Computed values

CsPuHCl₆ (P1); r²SCAN+U; average Bader charge of Cs 0.90 e; average Bader charge of Pu 2.29 e; average Bader charge of H 0.41 e; average Bader charge of Cl -0.60 e
CsLaMnS₃ (Cmcm); r²SCAN+rVV10; average Bader charge of Cs 0.82 e; average Bader charge of La 1.90 e; average Bader charge of Mn 1.13 e; average Bader charge of S -1.28 e
HfV₂ (I4/mmm); r2SCAN; average Bader charge of Hf 0.55 e; average Bader charge of V -0.27 e
BaYBS₄ (P2₁/m); r2SCAN; average Bader charge of Ba 1.53 e; average Bader charge of Y 2.05 e; average Bader charge of B 1.60 e; average Bader charge of S -1.29 e
Mg₆NiCrO₈ (P4/mmm); r²SCAN+U; average Bader charge of Mg 1.75 e; average Bader charge of Ni 1.19 e; average Bader charge of Cr 1.46 e; average Bader charge of O -1.64 e
MnRh₅Ga₄ (P4/mmm); r2SCAN; average Bader charge of Mn 0.83 e; average Bader charge of Rh -0.70 e; average Bader charge of Ga 0.67 e
Y₃Pd₈Cu (R3m); r2SCAN; average Bader charge of Y 1.75 e; average Bader charge of Pd -0.64 e; average Bader charge of Cu -0.12 e
Hf4Rh3Cu (I4/mmm); r2SCAN; average Bader charge of Hf 1.56 e; average Bader charge of Rh -1.78 e; average Bader charge of Cu -0.89 e
BaCuN (P4₂/mmc); r2SCAN; average Bader charge of Ba 1.30 e; average Bader charge of Cu 0.25 e; average Bader charge of N -1.55 e
Cs₂RbTlO₃ (C2/m); r²SCAN+rVV10; average Bader charge of Cs 0.81 e; average Bader charge of Rb 0.82 e; average Bader charge of Tl 1.26 e; average Bader charge of O -1.23 e
Ba₃Sr₂CaTe₆ (C2/m); r²SCAN+rVV10; average Bader charge of Ba 1.40 e; average Bader charge of Sr 1.49 e; average Bader charge of Ca 1.51 e; average Bader charge of Te -1.45 e
Ca₂InBi₅ (Cmmm); r²SCAN+rVV10; average Bader charge of Ca 1.36 e; average Bader charge of In -0.03 e; average Bader charge of Bi -0.54 e
Sn₃Bi (Fm3̄m); r²SCAN+rVV10; average Bader charge of Sn 0.02 e; average Bader charge of Bi -0.06 e
La₆PtTe₂ (P6̄2m); r²SCAN+rVV10; average Bader charge of La 0.87 e; average Bader charge of Pt -2.14 e; average Bader charge of Te -1.54 e
CaMgSi₂ (Pnma); r2SCAN; average Bader charge of Ca 1.36 e; average Bader charge of Mg 1.52 e; average Bader charge of Si -1.44 e
VP₂O₇ (P2₁); r²SCAN+U; average Bader charge of V 2.36 e; average Bader charge of P 3.90 e; average Bader charge of O -1.45 e
La₂MgIn (Fm3̄m); r2SCAN; average Bader charge of La 0.99 e; average Bader charge of Mg -0.20 e; average Bader charge of In -1.79 e
LaPdP (P6̄m2); r2SCAN; average Bader charge of La 1.66 e; average Bader charge of Pd -0.62 e; average Bader charge of P -1.04 e
Sc₂CoAgGa₄ (Amm2); r2SCAN; average Bader charge of Sc 1.54 e; average Bader charge of Co -0.77 e; average Bader charge of Ag -1.01 e; average Bader charge of Ga -0.33 e
La₂Ni₂Zn (Cmmm); r2SCAN; average Bader charge of La 1.24 e; average Bader charge of Ni -0.85 e; average Bader charge of Zn -0.78 e
Zr₄AsP₂ (Cmcm); r2SCAN; average Bader charge of Zr 1.43 e; average Bader charge of As -1.78 e; average Bader charge of P -1.97 e
helium (Fm3̄m); r²SCAN+rVV10; average Bader charge of He 0.00 e
K₂CoBr₂F₂ (C2/m); r²SCAN+U; average Bader charge of K 0.87 e; average Bader charge of Co 1.33 e; average Bader charge of Br -0.72 e; average Bader charge of F -0.82 e
PbCrO₃ (Pm3̄m); r²SCAN+U; average Bader charge of Pb 1.50 e; average Bader charge of Cr 2.04 e; average Bader charge of O -1.18 e